Calculated properties

1. the reaction N2* → 2 N* on Al/Cu-terminated η2-CuAl(001) (axes b < c < a): rev-vdW-DF2 (remark: this method missed its lab check) activation energy from the adsorbed reactant 1.56 eV, apparent activation energy relative to the gas-phase reactant 1.35 eV
2. the reaction Al(iPr-amd)Cl* → AlCl* + iPr-amd* on Al-terminated Ni2Al3(10-11), iPr-amd: N,N'-diisopropylacetamidinate: r²SCAN+rVV10//rev-vdW-DF2 (remark: the same calculation in rev-vdW-DF2 missed its lab check) activation energy from the adsorbed reactant 1.32 eV